{"compound": "NiAs-type VP", "method": "TPSS", "remark": "doubtful", "mean magnitude of the group velocity on the Fermi surface [10⁵ m/s]": 2.403}
{"compound": "Ag", "space_group": "Fm-3m", "method": "LDA", "mean magnitude of the group velocity on the Fermi surface [10⁵ m/s]": 14.31}
{"compound": "ScIn3", "space_group": "Pm-3m", "system": "fixed LaIn3 cell", "method": "PBEsol", "mean magnitude of the group velocity on the Fermi surface [10⁵ m/s]": 6.114}
{"compound": "alpha-NiS", "space_group": "P63/mmc", "system": "-0.8% uniaxial strain along [1-100]", "method": "r²SCAN", "remark": "doubtful", "mean magnitude of the group velocity on the Fermi surface [10⁵ m/s]": 3.203}
{"compound": "TiS", "space_group": "P-6m2", "method": "r²SCAN", "mean magnitude of the group velocity on the Fermi surface [10⁵ m/s]": 2.521}
{"compound": "ZrS", "space_group": "P4/nmm", "system": "shear strain of +4.5% between the [100] and [001] directions", "method": "AM05", "remark": "doubtful", "mean magnitude of the group velocity on the Fermi surface [10⁵ m/s]": 5.008}
{"compound": "Al2Sn", "space_group": "Fm-3m", "method": "PBEsol", "mean magnitude of the group velocity on the Fermi surface [10⁵ m/s]": 7.998}
{"compound": "B2 CuPd", "space_group": "Pm-3m", "method": "PBEsol", "mean magnitude of the group velocity on the Fermi surface [10⁵ m/s]": 3.686, "shear modulus (VRH average) [GPa]": 53.34, "aggregate Young's modulus Y (VRH) [GPa]": 146.0, "elastic stiffness c11 [GPa]": 208.8, "elastic stiffness c12 [GPa]": 173.1, "elastic stiffness c44 [GPa]": 106.3}
{"compound": "beta-CoAl", "system": "+2% axial strain in the [001] direction", "method": "PBEsol", "remark": "doubtful", "mean magnitude of the group velocity on the Fermi surface [10⁵ m/s]": 2.909}
{"compound": "B2 TaMo", "method": "PBEsol", "remark": "doubtful", "mean magnitude of the group velocity on the Fermi surface [10⁵ m/s]": 8.014}
{"compound": "L10 NiCu", "method": "PBE", "mean magnitude of the group velocity on the Fermi surface [10⁵ m/s]": 2.799, "ħω_p (directional average) [eV]": 5.646, "bare in-plane plasma frequency ωp,ab [eV]": 5.908, "c-axis unscreened plasma energy [eV]": 5.083, "product of resistivity and electron mean free path, averaged over directions [10⁻¹⁶ Ω m²]": 6.859, "basal-plane ρλ [10⁻¹⁶ Ω m²]": 6.060}
{"compound": "NaSn", "space_group": "P4/mmm", "method": "PBEsol", "mean magnitude of the group velocity on the Fermi surface [10⁵ m/s]": 9.918, "shear modulus (VRH average) [GPa]": 20.06, "aggregate Young's modulus Y (VRH) [GPa]": 49.99, "elastic stiffness c11 [GPa]": 70.06, "elastic stiffness c12 [GPa]": 16.91, "elastic stiffness c13 [GPa]": 15.94}